According to GGA-PBEsol, orthorhombic NaHCl2 (space group Pnnm) has a maximum phonon frequency at Γ (simulation cell) of 1144 cm-1.
According to TM, hexagonal intermetallic Mn2Pb (space group P6_3/mmc) (remark: doubtful: it includes the strain energy of another functional's geometry) has an enthalpy of formation of 0.43 eV/atom.
At the SCAN+rVV10 level, hexagonal zirconium gallium nitride (Zr2GaN) (space group P6_3/mmc) (remark: doubtful: it includes the strain energy of another functional's geometry) shows an enthalpy of formation of -1.34 eV/atom.
According to GGA-PBEsol, monoclinic SbFeO3 (space group Pm) (remark: not the ground state) has a highest spin moment of any atom of 3.643 μB.